Calculated properties

| Crystal | Space group | Case | Method | Result |
|---|---|---|---|---|
| FeSnB2O6 | R-3, no. 148 | - | r²SCAN+U | volume per atom 10 A^3/atom |
| ZnAg3 | P6_3/mmc, no. 194 | (10-10)-oriented surface | r²SCAN | WF 4.4 eV |
| IrInCs2Te2Se2 | R-3m, no. 166 | - | HSE | theoretical Eg 1.2 eV |
| AlInTe2 | I4/mcm, no. 140 | - | HSE | theoretical direct band gap 0.26 eV; bandgap calculated with spin–orbit coupling (SOC) 0.18 eV |
| Zn3Ge5Re4O6N10 | R3m, no. 160 | (11-20)-oriented surface | GGA-PBEsol | surface formation energy 2.0 J/m^2 |
| LaAlN2 | Pmmn | - | r²SCAN+rVV10 | theoretical direct band gap 0.83 eV |
| V8Lu12C19 | R-3m, no. 166 | - | r²SCAN | shear modulus G 133 GPa; Young's modulus E 320 GPa |
| BiY3O3 | C2/m, no. 12 | (10-2)-oriented surface | GGA-PBEsol | surface formation energy 0.8 J/m^2 |
| GaBe2PN4 | I-42m, no. 121 | (102)-oriented surface | r²SCAN | surface formation energy 2.4 J/m^2 |
| Pt9Rh3Mg4 | Pm-3m, no. 221 | - | r²SCAN | volume per atom 15 A^3/atom |
| MnTh3Si5 | P-62c, no. 190 | - | r²SCAN | B0 112 GPa |
| Zr10RbO4N8 | P2_1/m, no. 11 | - | r²SCAN | ΔEf -2.3 eV per atom |
| AgBO2 | Cc, no. 9 | - | r²SCAN | CB to CB+1 separation ΔE at the CBM k-point 2.49 eV; smallest energy separation to the next band among states near the valence band maximum 1.47 eV; smallest principal effective mass of holes 0.62 m₀; hole effective mass in the heaviest direction 13.78 m₀; abs(Ev↑ − Ev↓) 0.00 eV; separation ΔE between the top valence band and the next lower band at the hole band edge 1.57 eV |
| GaInAs2 | Pmc2_1, no. 26 | - | r²SCAN | shear modulus G 36 GPa; Young's modulus E 91 GPa |
| beta-P4S3I2 | - | - | r²SCAN+rVV10 | theoretical Eg 1.8 eV |
| TiLi2Cl6 | R-3, no. 148 | - | r²SCAN+rVV10 | calculated density 2.42 g/cm3; E_hull (compound itself excluded from the hull) -5 meV/atom; cohesive energy per atom 3.78 eV per atom |